Computed values

NbPS [Immm] was studied in isotropic Eliashberg theory in r²SCAN, where its r2SCAN-based critical temperature within the isotropic Migdal–Eliashberg formalism equals 3.5 K. Experimentally, NbPS (Immm) has a superconducting temperature of 12.5 K (orthorhombic, high-pressure phase). Hf2TiNbGa2 [P-4m2] was studied in isotropic Eliashberg theory in r²SCAN, where its r2SCAN-based critical temperature within the isotropic Migdal–Eliashberg formalism equals 1.5 K. Within isotropic Eliashberg theory in r²SCAN, Ti4GeN3 [P63/mmc] is found to have a r2SCAN-based critical temperature within the isotropic Migdal–Eliashberg formalism of 3.7 K. Pd2In3 [P-3m1] was studied in isotropic Eliashberg theory in r²SCAN, where its r2SCAN-based critical temperature within the isotropic Migdal–Eliashberg formalism equals 0.0 K. Within isotropic Eliashberg theory in r²SCAN, molybdenum chromium boride (MoCrB$_{4}$) [R3m] is found to have a r2SCAN-based critical temperature within the isotropic Migdal–Eliashberg formalism of 0.1 K. Within isotropic Eliashberg theory in r²SCAN, L21 GaZrNi$_{2}$ is found to have a r2SCAN-based critical temperature within the isotropic Migdal–Eliashberg formalism of 9.1 K. When GaZrNi2 (Fm-3m) is measured, the superconducting temperature is 2.85 K (Heusler).